Simulation summary

Zr$_{5}$Nb$_{3}$ (P4/mmm) by r2SCAN -> V/N 21.0 A^3/atom
RhZn$_{2}$Ga (P4/mmm) by PET-MAD-S 1.6 (machine-learned potential) -> V/N 13.7 A^3/atom